{"formula": "cubic Al2Pt", "sg": "Fm-3m", "case": "C1 (fluorite) structure, hydrostatic pressure held at 4 GPa, pulled along [111] with the remaining stresses relaxed to that hydrostatic state, stress and strain zeroed after pressurization", "xc": "r²SCAN", "bond distance r_Pt–Al (bond with the largest elongation, ε_tensile = 12.5%) [Å]": 2.702}